First-principles data

Task: estimate the DFT (r2SCAN) result for Sc2InN (P63/mmc, hexagonal).
Answer: modulus of rigidity 75 GPa and Young modulus 183 GPa